DFT results

Ti₂NbNi (space group P4/mmm); mBEEF; volume: 15.1 A^3/atom
GeS₂ (space group I4̄2d), biaxial ε_∥ = +2.4%, (110) plane; r2SCAN; elastic strain energy: 4.034 meV per atom; mean in-plane stress σ_∥ (positive = tensile): 1.106 GPa
LaPdInGa2 (space group I-4m2); SevenNet-l3i5 (machine-learned potential); isotropic shear modulus μ (Hill approximation): 23.68 GPa; polycrystalline Young's modulus (Hill): 64.75 GPa; elastic constant C11: 105.1 GPa; elastic constant C12: 62.44 GPa; elastic constant C13: 68.93 GPa; elastic constant C33: 126.5 GPa
BaCu₂B₂ (space group I4/mmm); HSE06; density of electronic states g(E) within roughly 0.2 eV on either side of the Fermi level: 0.265 states/eV per atom
Pt3Au2 (space group P-3m1), +3% biaxial strain in the (11-20) plane; PBEsol (remark: without LO-TO splitting); highest phonon wavenumber at q = 0 (without LO–TO splitting): 140 cm-1
HfZrCN (space group Pmma); WC (remark: doubtful: it includes the strain energy of another functional's geometry); heat of formation: -1.34 eV atom⁻¹
Ba₃Mg₃Sb₂AsH₃ (space group R3); HSE06; lowest q = 0 optical phonon frequency ν_opt (minus sign if imaginary): 66.56 cm-1
Hg₂ZnSeTe₂ (space group I4̄m2); LDA; isotropic shear modulus μ (Hill approximation): 17.44 GPa; polycrystalline Young's modulus (Hill): 47.10 GPa; elastic constant C11: 80.59 GPa; elastic constant C12: 30.99 GPa; elastic constant C13: 45.25 GPa; elastic constant C33: 66.49 GPa
Pb₃SnS₄ (space group Amm2); TPSS (remark: doubtful: it includes the strain energy of another functional's geometry); heat of formation: -0.52 eV atom⁻¹
ZrTiRu (space group I4mm); PBEsol (remark: without LO-TO splitting); highest phonon wavenumber at q = 0 (without LO–TO splitting): 295 cm-1
Rb₂TeCl₂Br₄ (space group I4/m); PBEsol; volume: 32.8 A^3/atom
Sc₄CS₃ (space group Cmmm); PBEsol; volume: 16.0 A^3/atom
Lu₃Al (space group Pm3̄m); LDA; density of electronic states g(E) within roughly 0.2 eV on either side of the Fermi level: 0.888 states/eV per atom; Fermi-surface average of v_F: 3.852 10⁵ m/s
Ba₂Bi₃ (space group Immm), biaxial ε_∥ = +1%, (001) plane; PBEsol; lowest q = 0 optical phonon frequency ν_opt (minus sign if imaginary): 37.38 cm-1
CsTlO₂ (space group R3̄m), biaxial ε_∥ = -2.25%, (0001) plane; PBEsol+SOC; theoretical lowest direct bandgap: 1.269 eV
Rb2YScSe4 (space group P2/m), +1.2% uniaxial strain along [001]; r2SCAN; volume: 29.4 A^3/atom